one additional Cl atom incorporated in an amorphous W<sub>2</sub>N matrix, averaged over the simulated samples
functional: r²SCAN
remark: not checked against measurements; the glass itself settled at a site, which makes this unsure; a cell of the glass isn't fully settled; a most stable site has a host atom moved to another place, and a lower one may have been missed; a learned potential made the glass
ZPVE correction to the minimum-site solution energy, Cl<sub>2</sub> gas reference: 0.04 eV

an extra Ar atom in amorphous TiN, mean over cells
functional: r²SCAN
remark: not checked against measurements; the glass itself settled at a site, which makes this unsure; a most stable site has a host atom moved to another place, and a lower one may have been missed; a site's energy may be too low, if the glass itself settled; a learned potential made the glass
zero-point correction to the solution energy at the most stable site (from Ar gas): 0.04 eV